Compound & Symmetry & Case & Functional & min. optical phonon freq. at Γ (imag. as negative) [cm^-1] \\
\hline
Au6In2Sb & C2/m, #12 & - & PBEsol & 13.17 \\
ordered SrNi2Mg1.5Zn1.5 & P6/mmm, #191 & - & PET-OMat-S (machine-learned potential) & -27.88 \\
C20H20F6O4PS12 & P-1 & at 6 GPa & rVV10 & 51.25 \\
Nb4Ru5Ag & C2/m, #12 & - & PBEsol & 75.46 \\
WRu2Ga & P4/mmm, #123 & - & MACE-MPA-0 (machine-learned potential) & 91.26 \\
Mg3HfAu4 & P4/mmm, #123 & - & PBEsol & 45.42 \\
GeCoSi & Pnma & - & PET-OMat-S (machine-learned potential) & 47.02 \\
PdIrNi2Ge2 & P-6m2 & - & PET-OMat-S (machine-learned potential) & 34.44 \\